When an m-HfO2 (-111) slab in vacuum (P21/c, 6 cation layers) (bare, doped with 2 Y for Hf and 1 O vacancy per 44 Å² cell, dopants in the outermost cation layer) is calculated with LDA on r2SCAN+rVV10 geometries (remark: not checked against measurements), the dissolution energy of bixbyite Y2O3 with displaced host cations forming monoclinic HfO2 is -0.434 eV per Y and the E_vac offset change vs. undoped film (dopant-side face − far face) is -1.10 eV. When a free-standing (001) film of 6 cation layers cut from monoclinic (P21/c) Hf0.5Zr0.5O2 (Hf and Zr in alternate planes, 2×1 cell, bare, doped with 1 Y for Hf and 1 interstitial H per 53 Å² cell, dopants in the outermost cation layer at the face with the lower vacuum level before doping) is calculated with LDA on r2SCAN+rVV10 geometries (remark: not checked against measurements), the ΔE_sol for host + bixbyite Y2O3 + H2O → doped host + monoclinic HfO2 is -1.958 eV per Y and the vacuum-level offset relative to its undoped value (high-E_vac face minus low-E_vac face, labelled prior to doping) is 0.76 eV.